Calculated properties

1. titanium molybdenum selenide TiMo₂Se₆ (P3m1), (0001) plane strained biaxially by -1%: rVV10 average DOS within approximately ±0.2 eV of the Fermi level 0.187 states/eV per atom, E_strain 2.431 meV atom⁻¹, mean in-plane stress σ∥ (positive = tensile) -1.847 GPa